r2SCAN predicts that Ag(i) migration in Mo2C (dimolybdenum carbide) (Pbcn) (lattice constants a < c < b) has a net atomic charge of Ag from Bader analysis, lowest-energy state of -0.33 e, a local magnetic moment on Ag in the most stable configuration of 0 μB, a ΔV_rel (ground state) of 18.8 Å^3, a d_min(Ag-C) in the lowest-energy configuration of 2.37 Å and a d_min(Ag-Mo) in the lowest-energy configuration of 2.45 Å. r2SCAN predicts that an additional silver atom in the amorphous In2O3 matrix (charge state +1, ground-state site in each structural model, averaged over models) (remark: a learned potential made the glass) has an electrons lost by Ag according to Bader charge analysis of 0.56 e and a M_tot of 0.0 μB. r2SCAN gives the Ag(Mo) defect in MoC (molybdenum monocarbide) (P-6m2) a QTAIM atomic charge q(Ag) of 0.31 e, a μ(Ag) of 0 μB, an Ω_rel of 3.0 Å^3, a closest Ag-C contact of 2.34 Å and a closest Ag-Mo contact of 2.79 Å.